First-principles data

Crystal & Symmetry & System & Theory & Remark & Result \\
\hline
CHCCCHCO* → CHCCCH* + CO* on Rh(100) & - & - & RPBE//rev-vdW-DF2 & - & barrier height from the adsorbed reactant to the transition state 0.33 eV \\
polar orthorhombic HfO2 & Pca2_1, No. 29 & hafnium-site silicon adjacent to hafnium-site zirconium, charge -1, spin 1/2, about C1 symmetry, nucleus: Si with 3 O at 1.68 to 1.71 Å, part of the defect and with the most spin & DD-PBE0 on HSE06 geometries & the electron may be partly the host's own; the isotropic part lacks core polarization & ²⁹Si isotropic hf coupling (Axx + Ayy + Azz)/3 -1760 MHz; ²⁹Si dipolar hyperfine coupling T (A∥ = a_iso + 2T) -57.7 MHz \\
otherwise clean Si(001)-2x1 strained in plane by +3.0% & - & reaction SiH2Cl* → SiH2* + Cl* (decomposition of an adsorbed fragment; the group's Cl moves to a surface Si atom that is three or more bonds from its site, and its Si atom bonds to a surface Si atom that is two bonds from its site) at the two atoms of one dimer (Si-SiH2Cl and Si-Cl), lateral cell area of 2.51 nm² & transition-state theory on r2SCAN+rVV10 & this method missed its lab check on barriers; a bare dimer is flat rather than buckled in some state; on this stretched face a flat dimer may be lower; the path was followed in a higher electronic state; the reference surface relaxed to a lower form & decadic logarithm of the kinetic constant for passing over the barrier, k in s⁻¹, at 400 °C 6.2; decadic logarithm of the kinetic constant for passing over the barrier, k in s⁻¹, at 600 °C 7.6; decadic logarithm of the kinetic constant for passing over the barrier, k in s⁻¹, at 800 °C 8.4; decadic logarithm of the kinetic constant for passing over the barrier, k in s⁻¹, at 1000 °C 9.0 \\
wet-etch step in which F⁻, with NH4⁺ present, breaks the Si-Si bond of Si(OH)F-Si on an edge of a ten-atom silicon cluster terminated by H (cluster model of the (100) Si face), in aqueous solution & - & 3 additional explicit water molecules, 1 M preassociated etchant, associative pathway & PBE0-D3(BJ)/SMD//B3LYP-D4 & this method missed its lab check; in ωB97M-V/SMD it lies below a neighboring minimum, so is no barrier from that side & Gibbs free energy of the first transition state (Si-F bond formation) relative to the separated reactants at 25 °C 26.1 kJ/mol \\
hexagonal La2O3 & - & lanthanum-site cobalt, charge -1, spin 3/2, about C3v symmetry, nucleus: La with 8 O at 2.35 to 3.24 Å, 5.32 Å from the atom with the most spin & DD-PBE0 on HSE06 geometries & - & spin density integrated over the atom's Voronoi cell 0.002 electrons \\
GaSb & - & antimony-site sulfur, most favourable atomic arrangement for each defect charge & DD-r2SCAN & not checked against measurements & elastic dipole P at charge +1, Fermi level at the valence band maximum, with Pij = P δij (positive for expansion of the host) -4.1 eV \\
gaseous CrOCl & - & name: chlorooxochromium & binary-encounter-Bethe (BEB) theory on G0W0 levels//ωB97X-D3(BJ) & not checked against measurements & electron-impact ionisation rate coefficient for Maxwellian electrons at kT = 2 eV 1.6e-16 m³/s; electron-impact ionisation rate coefficient for Maxwellian electrons at kT = 3 eV 1.5e-15 m³/s; electron-impact ionisation rate coefficient for Maxwellian electrons at kT = 5 eV 1e-14 m³/s; electron-impact ionisation rate coefficient for Maxwellian electrons at kT = 10 eV 5.5e-14 m³/s \\
interstitial O near the interface of amorphous SiO2 on amorphous InGaZnO4 & - & 1.8 Å into the amorphous SiO2 from interface 1, bonded to 2 Si at charge +2, bonded to 2 Si at charge -2 & TASK & one site in one model; a metastable level in HSE06; includes a wider rearrangement of the stack; the defect moves or rebonds away from this site; not converged with the cell's size; the same calculation in HSE06 missed its lab check & +1/0 trap level above the valence band edge of amorphous InGaZnO4 0.02 eV \\
reaction MoH2(EtCp)2* → MoH2(cyclo[C(CH2CH2)CHCHCHCH])(EtCp)* + H* on Mo(110) precovered with 9.1 H per nm² & - & lateral cell area: 1.75 nm² & r2SCAN+rVV10//rev-vdW-DF2 & the same calculation in rev-vdW-DF2 missed its lab check on clean surfaces' barriers & apparent activation energy relative to the gas-phase reactant -3.92 eV; TS energy shift, covered minus clean surface, gas-referenced 0.59 eV \\
hydroxyl-terminated bixbyite Y2O3(111) with 3.1 bridging OH groups per square nanometer & - & O atom (in C5H7O2; bonded to C, and to Y of the surface; accepting an H bond from O) of reacted acetylacetone (enol) (split into C5H7O2 (on Y) and H (on O)), surface coverage 0.52 nm⁻² & PBEsol ΔSCF on r2SCAN+rVV10 geometries & its lab check passed, but had no case like this; other products may be lower & O 1s BE (vs. E_vac of the adsorbate-free surface, one-point calibration to experiment) 535.80 eV; ΔBE(O 1s) vs. the substrate peak 2.66 eV \\
GaN & - & gallium-site indium adjacent to gallium-site lithium, charge -1, spin 1/2, about Cs symmetry, nucleus: N with 3 Ga at 1.94 Å and 1 Li at 2.36 Å, with the most spin & DD-PBE0 on HSE06 geometries & - & a_iso(¹⁴N) 26.5 MHz; nitrogen-14 anisotropic hyperfine parameter (A∥ − a)/2 34.5 MHz; ¹⁴N nuclear quadrupole coupling constant 3.87 MHz; spin density integrated over the atom's Voronoi cell 0.732 electrons \\
a-InGaZnO (In:Ga:Zn = 1:2:1) & - & Ga atom (bonded to 5 O; to 4 O without the defect; 2.34 Å from the defect) at interstitial H (charge -1; as a hydroxyl; nearest metals Ga at 2.3 Å, Ga at 2.3 Å, Zn at 2.8 Å, Zn at 3.0 Å and In at 3.0 Å) & LAK on r2SCAN geometries & such values missed their lab check; a learned potential made the glass; metals trap two of the electrons, and in HSE06 such forms are almost never as stable as charge +1; includes a lasting rearrangement of the glass & C_Q (e²qQ/h) of ⁷¹Ga 17.3 MHz \\